Calculated properties

In-substituted m-phase HfO2 (P21/c) with an In cation fraction of 6.25% and a compensating O-vacancy fraction of 1.56%, -2% biaxial strain relative to the polar phase's (001) plane, lowest-energy orientation for this phase, one Hf30In2O63 SQS cell by r2SCAN+rVV10 (remark: not checked against measurements) → shortest edge of the pseudocubic cell 4.928 Å, middle edge of the pseudocubic cell 5.127 Å, longest edge of the pseudocubic cell 5.346 Å
interstitial F in amorphous In-Zn oxide (In:Zn = 1:1), at a site where it rests at charge -1 as a fluoride ion, with F bonded to In at 2.14 Å, In at 2.29 Å, Fermi level at the conduction band minimum, against ½F2 by DD-PBE0 (remark: a learned potential made the glass; not checked against measurements; one site in one model) → formation energy (charge -1) -3.34 eV
AlMe2(OiPr) adsorbed on Si(100)-(2×1), with one H on each dimer atom, coverage 0.85 per nm², intact by r2SCAN+rVV10 in VASP (remark: not checked against measurements; counts from the monomer, though the vapour can be largely dimers; at best metastable, as a reacted form is lower in r2SCAN+rVV10) → adsorption energy (negative if bound) -0.57 eV
wurtzite Al0.67Sc0.33N(0001) capacitor with short-circuited Pt(111) electrodes, 8 cation planes thick, ordered alloy with zigzag chains of the rarer cation, fcc Pt strained to fit the film, abrupt single-domain model, with 1/3 N removed for each outermost cation at its top interface by RPBE on r2SCAN+rVV10 geometries (remark: not checked against measurements) → energy difference between the polarities (polarized up minus down) 0.62 J/m²
Pca2₁ ZrO2 with 6.25% Ba on cation sites, compensated by vacancies on 3.12% of O sites, (111) film, 0% biaxial strain, Zr30Ba2O62 SQS cell, single domain, axis 1 = long axis, axis 3 ∥ P (fluorite reference) by r²SCAN (remark: not checked against measurements) → piezoelectric constant e33 -1.57 C/m², piezoelectric constant e31 -1.88 C/m², piezoelectric constant e32 -2.38 C/m², piezoelectric constant e15 -0.46 C/m², piezoelectric constant e24 0.50 C/m²
gaseous IrF3Cl⁻, triplet, anion of: chlorotrifluoroiridium by r2SCAN-D4//ωB97X-D3(BJ) (remark: the singlet is spin-contaminated, so the true gap is probably about twice this) → electronic energy of the singlet relative to the triplet 0.33 eV
S-site Cl in free-standing 1T-PtS2 single layer by rev-vdW-DF2 (remark: such values missed their lab check) → transition level above valence band (+1/0) 0.90 eV, transition level below conduction band (+1/0) 0.86 eV, transition level relative to the vacuum level (+1/0) -5.67 eV, transition level above valence band (0/-1) 1.92 eV, transition level below conduction band (0/-1) -0.16 eV, transition level relative to the vacuum level (0/-1) -4.64 eV
gaseous Co(O2CH)2, name: bis(formato)cobalt by ωB97M-V//ωB97X-D3(BJ) → Co 3d share of the extra electron's orbital in the rearranged anion 62 %, Co 4s share of the extra electron's orbital in the rearranged anion 31 %, O 2p share of the extra electron's orbital in the rearranged anion 5 %, root-mean-square radius of the extra electron's orbital in the rearranged anion 1.3 Å